- Br2Cl2Cs2Ge (I4/mmm): DFT-PBEsol CBM effective mass 0.25 m0
- AlGa2Li3O6 (P-31m): DFT-r2SCAN CBM effective mass 0.48 m0
- BeMg3Se4 (I-42m): DFT-PBEsol CBM effective mass 0.19 m0
- AuC4CuRb2 (Pmmm): MS1 CBM effective mass 0.43 m0
- CsSnCl3 (Pnma): DFT-r2SCAN CBM effective mass 0.86 m0
- AlIrTiZn (F-43m): rVV10 (remark: doubtful: the gap is so narrow that the bands may be inverted) CBM effective mass 1.24 m0
- BaF4Sn (Amm2): DFT-r2SCAN CBM effective mass 0.58 m0
- B3CsS5 (P1): r2SCAN+SOC CBM effective mass 1.11 m0
- BeS4Zn3 (I-42m): DFT-PBEsol CBM effective mass 0.22 m0
- AgTe2Y (C2/m): vdW-DF-cx CBM effective mass 0.37 m0
- AlCa2O6Ta (Fm-3m): BLYP CBM effective mass 0.78 m0
- Be4CdS4Se (I-4m2): DFT-HSE06 (remark: doubtful) CBM effective mass 0.39 m0